Computed values

SevenNet-l3i5+D3(BJ) (machine-learned potential) gives BaCaLaNbO6 (Cm) (remark: doubtful: the cell and its end members may not have kept one structure) a mixing energy relative to Ba$_{2}$LaNbO$_{6}$ and Ca$_{2}$LaNbO$_{6}$ in the C2/m structure of 13.51 meV/atom.